{"compound": "Al3CuMg3Ge2", "space_group": "No. 189", "method": "DFT (LDA)", "N(E) within ~0.2 eV of EF [states/eV per atom]": 0.314}